Computed values

Calculations on an antiparallel bilayer of H-MoTe2 midway between AbA BaB and AbA CbC stacking (sites lettered from the bottom, anions in capitals) with DFT-LDA (remark: not checked against measurements) yield an energy measured from that of the AbA BaB registry of 53.02 meV per unit cell and a distance from the top atomic plane of the lower layer to the bottom atomic plane of the upper layer of 3.546 Å.
Calculations on a Hf atom (in C10H26HfN3; bonded to 3 N, and to 2 O of the surface) of the adsorbed product of the step O-Hf(NEt2)3* → O-Hf(NHEt)(NEt2)2* + CH2=CH2 (earlier: Hf(NEt2)4 binds at O-H and loses NEt2 as HNEt2) on α-cristobalite SiO2(101) surface with 4.9 single silanol groups per nm² (coverage 0.61 per nm²) with r²SCAN on r²SCAN+rVV10 geometries (remark: the product may have lower forms) yield a net Bader charge of the hafnium atom in the ground state of 2.44 e, an atoms-in-molecules (AIM) charge on Hf with the core vacancy present and its charge counted of 2.47 e and an increase in the adsorbate's Bader electron population with the core hole (an overestimate of the charge transfer) of 0.21.
Calculations on an In atom (bonded to 6 O; to 5 O without the defect; 2.58 Å from the defect) at interstitial H (charge +1; as a hydroxyl; nearest metals Zn at 2.4 Å, In at 2.6 Å, In at 2.6 Å, Ga at 2.9 Å and Ga at 3.0 Å) in amorphous mixed oxide of indium, gallium and zinc in the atomic proportions 1:2:1 with r2SCAN meta-GGA (remark: not checked against measurements; a learned potential made the glass; without the cell's charged background, about 0.2 eV higher per unit of positive charge; with the core hole its sign may differ) yield an initial-state ΔBE(In 1s) vs. the In mean in the defect-free film of -0.02 eV and a defect-induced initial-state shift in the In 1s binding energy of the same atom of -0.32 eV.
Calculations on a kink in the [011]-oriented step on the (100) surface of cubic Ag in Fm-3m, No. 225 (unreconstructed, from the vicinal (29 -5 3) surface with kinks 11.5 Å apart and terraces 10.4 Å wide, for the Ag atom with 11 neighbours within 3.44 Å) with DFT (PBEsol) yield an outward displacement from the bulk position normal to the vicinal surface of 0.04 Å, an average bond length change relative to bulk of -0.3 % and an occupied d-band center relative to the Fermi level of -4.30 eV.
Calculations on a substitutional fluorine impurity (F_O) in an amorphous oxide of In and Ga in the atomic ratio 1:5 (at an O site originally bonded to Ga at 1.80 Å, Ga at 1.85 Å, Ga at 1.95 Å) with DD-PBE0 (remark: a learned potential made the glass; not checked against measurements; one site in one model) yield an energy change on filling the oxygen vacancy from ½F2 (charge 0 before and +1 after, Fermi level at the conduction band edge, negative if favourable) of -3.22 eV and an energy change on filling the oxygen vacancy from ½F2 (charge +2 before and +1 after, Fermi level at the conduction band edge, negative if favourable) of -6.18 eV.
Calculations on the gas-phase reaction Rh(EtCp)(chd) → Rh(cyclo[CH2CHCHCHCHCH]) + cyclo[C(CH2CH3)CHCH2CHCH] (chd: 1,3-cyclohexadiene) with r²SCAN+rVV10//PBE0-D3(BJ) (remark: not checked against measurements; a ground state's spin is unsure) yield a ΔH_rxn at 298 K of 365.2 kJ/mol.
With transition-state theory on PBEsol with r²SCAN+rVV10's prefactor, we obtain for the Mo monomer on Cu(100) with a quarter of the first-layer atoms replaced by Pd (remark: not checked against measurements; the added element's arrangement is assumed; the prefactor is assumed, and may be tenfold off) a site-exchange rate per path with a top-layer atom, 25 °C of 3300 s⁻¹, a site-exchange rate per path with a top-layer atom, 100 °C of 200000 s⁻¹, a site-exchange rate per path with a top-layer atom, 250 °C of 2.3e+07 s⁻¹ and a site-exchange rate per path with a top-layer atom, 400 °C of 3.1e+08 s⁻¹.
With r2SCAN meta-GGA, we obtain for an In atom (bonded to 5 O; to 4 O without the defect; 2.55 Å from the defect) at interstitial H (charge -1; as a hydroxyl; nearest metals Zn at 2.4 Å, In at 2.6 Å, Zn at 2.6 Å, In at 2.7 Å and Zn at 2.9 Å) in amorphous mixed oxide of indium, gallium and zinc in the atomic proportions 5:1:3 (remark: such values missed their lab check, which had only other elements; a learned potential made the glass; it may ionize in a larger cell; metals trap two of the electrons, and in HSE06 such forms are almost never as stable as charge +1; includes a lasting rearrangement of the glass) a ¹¹⁵In nuclear quadrupole coupling constant (C_Q) of 272 MHz and an EFG asymmetry parameter η of 0.57.
Calculations on the second intermediate in the aqueous cleavage of the Si-N bond of Si(OSiH3)2(NH2)-NHSiH3 (a cluster model of silicon oxynitride) by water (helped by H3PO4) (3 further explicit waters, etchant at 1 mol/L, associative path; at this point: adduct) with ωB97M-V/SMD//B3LYP-D4 yield a Wiberg index of the scissile Si–N bond to the leaving group of 0.45, a partial charge on the central Si from IAO population analysis of 1.85 e and an intrinsic atomic orbital (IAO) charge of the departing nitrogen of -0.93 e.
Calculations on CHCNCH adsorbed on the Al/Ir-terminated IrAl(110) surface with RPBE//rev-vdW-DF2 (remark: the same calculation in rev-vdW-DF2 missed its lab check) yield a formation energy (gas-phase references: CH4, NH3, H2) of 5.91 eV.
Calculations on cleavage on the (010) plane of HfO2 in P21/c (baddeleyite structure, axes a < b < c, β = 100°, cut between atomic planes 0.08 Å apart, with O outermost on both sides) with r2SCAN meta-GGA (remark: not checked against measurements; may depend on the slab's thickness; the slab may have begun to change phase, so it may depend on the thickness) yield a Griffith work of fracture after relaxation in a 1×1 in-plane cell (both fracture surfaces together) of 3.33 J/m2.
With optB88-vdW//r²SCAN+rVV10, we obtain for the reaction Mo(C6H6)* + H2 → MoH(C6H6)* + H* (with that H on an atom that held the fragment) on amorphous Al2O3 (7.2 OH/nm²) after the reaction Mo(C6H6)2 → Mo(C6H6)* + C6H6 (1.11 nm² cell) (remark: not checked against measurements; a lower path may exist; one patch of a glass that a learned potential made; the precursor's own reaction is doubtful; the saddle may be that of another motion; the slab has a lower form) an activation energy from the adsorbed state of 1.99 eV and an apparent activation energy relative to the separated reactants of 1.69 eV.
With r2SCAN meta-GGA, we obtain for an additional H atom in a-Cu50Zr50 (in one cell, at the most stable site, with nearby atoms Zr 2.02, Zr 2.05, Zr 2.07, Zr 2.08 Å away) (remark: a learned potential made the glass) a frequency of the lowest of three localized H vibrations with the host held fixed of 1056 cm⁻¹, a middle of the three H normal-mode frequencies in a rigid host of 1233 cm⁻¹ and a frequency of the highest of three localized H vibrations with the host held fixed of 1265 cm⁻¹.
With LAK on r²SCAN geometries, we obtain for an In atom (bonded to 5 O; 3.19 Å from the defect) at an O vacancy holding one H (charge +1; as H on metal; the missing O was bonded to 1 In, 1 Ga and 1 Zn; nearest metals Zn at 2.0 Å, Ga at 2.0 Å, In at 2.5 Å, Ga at 2.7 Å and Ga at 3.1 Å) in InGaZnO4 in the amorphous state (remark: such values missed their lab check, which had only other elements; a learned potential made the glass) a ¹¹⁵In nuclear quadrupole coupling constant (C_Q) of -214 MHz.
With HSE06-D3(BJ)//r²SCAN+rVV10, we obtain for the reaction Hf(OtBu)4 → Hf(OtBu)3* + OtBu* (Hf(OtBu)4 = tetrakis(tert-butoxo)hafnium) on amorphous MoO3 slab with a surface OH density of 4.1 per nm², modeling the native oxide on molybdenum (1.46 nm² cell) (remark: not checked against measurements; one patch of a glass that a learned potential made) a reaction energy from the separated reactants to the adsorbed products of -1.92 eV.
With ωB97M-V//ωB97X-D3(BJ), we obtain for the gas-phase oxidative addition Rh(C2H4)(acac) + Si2H6 → Rh(C2H4)(SiH3)2(acac) (acac: acetylacetonate) an Eckart tunneling correction factor for the highest transition state at 100 °C of 1, an Eckart tunneling correction factor for the highest transition state at 200 °C of 1, an Eckart tunneling correction factor for the highest transition state at 300 °C of 1 and an Eckart tunneling correction factor for the highest transition state at 400 °C of 1.
Calculations on cyclo[CH(Si)CHCHCHCH] adsorbed on Si-terminated TaSi2(10-12) with rev-vdW-DF2 yield a net charge of the adsorbed species by Bader analysis of -1.09 e, a work function change upon adsorption at one adsorbate per 1.53 nm² of -0.46 eV and a highest unscaled harmonic adsorbate frequency ω_max of 3102 cm⁻¹.
With r2SCAN meta-GGA, we obtain for interstitial Ga in Si2N2O in Cmc21 (in the lowest form on its migration path) (remark: not checked against measurements) a lowest diagonal component of the elastic dipole tensor in its principal axes, for charge state +1 and a Fermi level at the valence band edge (positive if it swells the crystal) of 4.3 eV, an elastic dipole tensor, middle principal component, q = +1, E_F at VBM, positive if the defect expands the lattice of 4.5 eV and a largest principal elastic dipole component, q = +1, Fermi level referenced to and set at the VBM (positive sign for lattice dilation) of 9.8 eV.
Calculations on a two-atom system of uncharged Ga and Mo in free space (lowest electronic state found, head-on collision, by centre-of-mass energy) with scalar-relativistic PBE0 (remark: not checked against measurements) yield an apsis of the collision at 1000 eV of 0.613 Å and an apsis of the collision at 3000 eV of 0.4369 Å.
With r²SCAN+rVV10//rev-vdW-DF2, we obtain for adsorbed Mo(CH3NCH2) on the Mo–Si-terminated t-MoSi2(110) surface (t = tetragonal) (remark: the same calculation in rev-vdW-DF2 missed its lab check) a formation energy taking Mo(s), CH4(g), NH3(g) and H2(g) as the reference states of 3.22 eV.
With optB88-vdW//r²SCAN+rVV10, we obtain for a full inhibitor layer of ethanethiol (bound by EtSH → C2H5S* + ½ H2) on bare ruthenium(0001) (1.57 nm² cell, 6.3 molecules per nm²) (remark: r2SCAN+rVV10 missed its lab check on layers' densities and losses) a mean ΔE_r per molecule of -1.95 eV and a reaction energy of putting back the most weakly held molecule of -1.19 eV.
Calculations on the gas-phase reaction MoCl5 + cyclo[OSiH2OSiH2OSiH2OSiH2] → Mo(OSiH2OSiH2OSiH2OSiH2Cl)Cl4 (second reactant: a molecular model of a siloxane ring of four Si; surface modeled: silica) with ωB97X-D3(BJ) yield a 298 K reaction entropy at 1 bar of -175.4 J/(mol K) and a ΔZPE of reaction of 2.4 kJ/mol.
With transition-state theory on r²SCAN+rVV10, we obtain for the reaction Si-C + H2S → Si-SH + H-C of one molecule with one Si-C bond in hydrogenated amorphous SiCN with 39 atomic percent hydrogen (simulated as Si36N22C28H54) (at one 1.9 Å bond picked as typical, with the attacked Si bonded to 1 N and 3 C, and the leaving C to 1 H and 3 Si at angles of 104°, 110° and 121° to the bond) (remark: not checked against measurements; the glass is a bond-switching model; may be several orders of magnitude too high; no tunnelling or back reaction) an intrinsic rate constant at 25 °C with the molecule in place at the bond (log10 of the value in s⁻¹) of -19.1 and a log₁₀ k_eff (effective rate per bond in s⁻¹, equilibrium with 1 bar gas, 25 °C) of -44.6.
With RPBE, we obtain for Cl substituting for Al at the Σ3 (112)[1-10] symmetric tilt grain boundary in NiAl with the CsCl structure (one solute atom per 0.80 nm²) (remark: not checked against measurements) an effect of solute on work of separation, per solute atom, Rice-Wang (positive = cohesion-enhancing, negative = embrittling), ground-state solute site on either fracture surface of -4.46 eV.